amorphous oxide with a metal composition of In:Ga:Zn = 4:2:3, In atom (neighbours O at 2.05, 2.12, 2.12, 2.15, 2.19 and 2.61 Å; nearest metal Zn at 3.12 Å; 4.78 Å from the defect) at an O vacancy (charge +1; the missing O was bonded to 2 In and 1 Zn; nearest metals In at 2.0 Å, Zn at 2.1 Å, In at 2.2 Å, Ga at 3.5 Å and In at 3.5 Å) / r2SCAN (remark: a learned potential made the glass; it may ionize in a larger cell; this form is never the stable one in HSE06) / s-channel spin population in the atom's projector augmented-wave sphere: 0.003 electrons / spin-up minus spin-down p occupancy of the atom's PAW sphere: 0.001 electrons / net spin of d character in the atom's projector augmented-wave sphere: 0.000 electrons
gas-phase dissociative ionization e⁻ + GeF4(NHMe2) → GeF4⁺ + HNMe2 + 2 e⁻ / PBE0-D3(BJ)//ωB97X-D3(BJ) (remark: not checked against measurements) / thermodynamic threshold (T = 0 K): 15.48 eV
the gas-phase reaction AlCl3 → AlCl2 + Cl / a collision-limit estimate on r2SCAN-D4//PBE0-D3(BJ) with Lindemann falloff (remark: not checked against measurements) / log10 of an upper bound on the rate constant in s⁻¹ at 300 °C, in 100 Pa of N$_2$: -29.1
gas-phase electron-impact dissociative ionization WF$_5$(SH) + e⁻ → SH⁺ + WF$_5$ + 2e⁻ / ωB97M-V//ωB97X-D3(BJ) (remark: not checked against measurements) / thermodynamic threshold (T = 0 K): 12.55 eV
Cu substituting for Si at the (211) twin boundary in C11b WSi2, one solute atom per 0.85 nm² / r2SCAN (remark: not checked against measurements) / lowest segregation energy, referenced to a substitutional site in bulk WSi$_2$ (negative values favour segregation): -0.77 eV
monoclinic-phase HfO$_2$($\bar{1}$11) without adsorbates, one impact of a neutral 50 eV Ar atom, projectile launched perpendicular to the surface, aimed to miss oxygen 1.2 Å deep by 0.80 Å and hafnium 1.2 Å deep by 1.59 Å, 0 K substrate, depths taken from the highest host atom, negative above it / r2SCAN molecular dynamics (remark: one trajectory, not a mean) / projectile depth d(t = 25.2 fs): 0.55 angstrom / projectile depth d(t = 30.4 fs): 0.94 angstrom / projectile depth d(t = 79.3 fs): 2.66 angstrom / projectile depth d(t = 173.9 fs): 2.07 angstrom / projectile depth d(t = 244.6 fs): 2.77 angstrom / projectile depth d(t = 384.7 fs): 1.40 angstrom
adsorbed nickel cluster of 5 atoms on clean AlN(10$\bar{1}$0), most stable configuration found, no reaction with the surface / r2SCAN+rVV10 (remark: this method missed its lab check) / island binding energy per atom with respect to well-separated adatoms (> 0 if bound): 0.88 eV / detachment energy of one atom to an isolated adatom: 1.44 eV / energy per atom relative to the bulk metal: 1.13 eV / cluster binding energy per atom with respect to atoms in vacuum (> 0 if bound): 3.72 eV / E$_{frag}$ (3 + 2 atoms, fragments adsorbed): 1.08 eV
one Ti adatom on free-standing monolayer 1H-MoS$_2$ with a pore made by emptying the three S columns around one ring / RPBE on r2SCAN+rVV10 geometries (remark: the same calculation in r2SCAN+rVV10 missed its lab check) / E$_b$ at the lowest-energy site, relative to the free atom (positive = bound): 5.71 eV / ΔE$_{TS}$ for atom permeation, referenced to the gas-phase atom: -3.68 eV / ΔE$_{min}$ (ref. adatom on pristine sheet): -3.63 eV / saddle-point energy for permeation through the sheet, relative to an adatom on the pristine sheet: -1.60 eV
non-crystalline InGaZnO$_4$ formed by cooling at 3 kelvin per picosecond, nearest metal to an H on metal at interstitial H (charge -1) / HSE06 on r2SCAN geometries (remark: such values missed their lab check; a learned potential made the glass; most sites include a lasting rearrangement of the glass; most sites probably have a lower form) / mean absolute ⁶⁷Zn quadrupolar coupling constant C_Q over 15 sites where that atom is Zn: 19.8 MHz / lowest absolute value of C_Q(⁶⁷Zn) across 15 Zn-occupied sites: 6.0 MHz / upper end of the range of ⁶⁷Zn C_Q magnitudes across 15 sites occupied by zinc: 37.5 MHz / site-to-site variation in the absolute ⁶⁷Zn quadrupole coupling constant C_Q (1σ, 15 zinc sites): 9.9 MHz / size of the quadrupole coupling C_Q of ⁶⁷Zn (mean over the 10 sites where it's bonded to 3 O and 1 H): 20.4 MHz / size of the quadrupole coupling C_Q of ⁶⁷Zn (mean over the 5 sites where it's bonded to 4 O and 1 H): 18.5 MHz
Ge$_4$La$_3$Pd$_4$ (Immm, No. 71), structure optimized with r2SCAN, axes chosen so that c > b > a / r2SCAN / a-axis ρ₀λ figure of merit in the constant-mean-free-path approximation: 12.5 ×10⁻¹⁶ Ω m² / ρ₀λ product along b (constant mean free path approximation): 17.5 ×10⁻¹⁶ Ω m² / ρ₀λ product along c (constant mean free path approximation): 30.9 ×10⁻¹⁶ Ω m² / ρ×λ figure of merit (constant mean free path, from the isotropic average of the conductivity tensor): 17.7 ×10⁻¹⁶ Ω m²
clean ruthenium (0001) surface, reaction Ru(dmbd)(CO)3 → Ru(dmbd)(CO)2* + CO* (Ru(dmbd)(CO)3 = tricarbonyl(2,3-dimethylbutadiene)ruthenium) at a full inhibitor layer of acetylacetone (enol) (bound by Hacac → C5H7O2* + ½ H2; 2.5 per nm²), 1.57 nm² supercell / r2SCAN+rVV10 (remark: the inhibitors move aside, over an unknown barrier) / QTAIM charge of the reacting C atom at the transition state: 0.57 e
diamond-cubic germanium (Fd$\bar{3}$m, No. 227), $\mathrm{As_{Ge}}$ defect, net charge +1 per defect, number density 1 x 10^20/cm^3, scattering by free charge carriers excluded / HSE06 (partly with r2SCAN force constants) + T-matrix and Boltzmann transport (remark: the same calculation in r2SCAN missed its lab check on dopants that give free carriers) / mean inverse phonon lifetime at 0.5 THz from the defect mass difference alone: 1e-05 ns⁻¹ / mean inverse phonon lifetime at 1 THz from the defect mass difference alone: 0.00019 ns⁻¹ / mean inverse phonon lifetime at 1.5 THz from the defect mass difference alone: 0.0013 ns⁻¹ / mean inverse phonon lifetime at 2 THz from the defect mass difference alone: 0.011 ns⁻¹ / mean inverse phonon lifetime at 3 THz from the defect mass difference alone: 0.034 ns⁻¹ / mean inverse phonon lifetime at 4 THz from the defect mass difference alone: 0.019 ns⁻¹
4H-carborundum, $\mathrm{P_{C}}$–$\mathrm{V_{Si}}$ pair, at the hexagonal Si site and the quasi-cubic C site, total magnetic moment 0 μB (charge -1) and 1 μB (charge -2), metastable state of charge -2 / HISS + one-dimensional multiphonon theory with HSE06 coupling (remark: the same atoms are lower as another defect; a lower electronic state was found; such values missed their lab check badly, and real capture can be far faster) / σ$_n$ (direct multiphonon, 300 K, q = -1): 1.5e-16 cm²
gas-phase dissociation InH3(NHMe2)⁻ (in loosely held pieces) → InH2(NHMe2)⁻ (as loosely held pieces) + H / ωB97M-V//ωB97X-D3(BJ) (remark: not checked against measurements; the ion is at best metastable; a dipole-bound anion wouldn't show in this basis) / E$_{diss}$ at 0 K: 2.17 eV
polar tetragonal (P4mm) BaTiO$_3$(001) slab between the (001) faces of two short-circuited aluminum electrodes, 16 cation planes thick, ending in TiO2 below and BaO above, fcc Al strained to fit the film, abrupt single-domain model, polarized away from the top interface, at the interface that the polarization points toward / r2SCAN+rVV10 (remark: not checked against measurements; an electrode reconstructed) / 2D density of O(film)···Al(electrode) close contacts: 12.7 per nm² / smallest interatomic separation between film-side O and electrode-side Al: 1.89 angstrom / avg. contact length, film O to electrode Al: 1.89 angstrom / 2D density of Ti(film)···Al(electrode) close contacts: 25.4 per nm² / smallest interatomic separation between film-side Ti and electrode-side Al: 2.83 angstrom / avg. contact length, film Ti to electrode Al: 2.84 angstrom
C at the coincidence-site-lattice interface Ru(0001)/β-Si$_3$N$_4$(0001), areal solute density 1/1.58 nm⁻², commensurate 25:3 surface cells, θ = 30°, ε(Si$_3$N$_4$) = 2.6%, 2.6% / r2SCAN (remark: not checked against measurements; an idealized interface, with no sites tried inside the Si3N4; includes a transfer of charge that parted faces wouldn't have) / E$_{FS}$^seg, bulk Ru interstitial site to Si$_3$N$_4$ fracture surface (negative if bound): -0.29 eV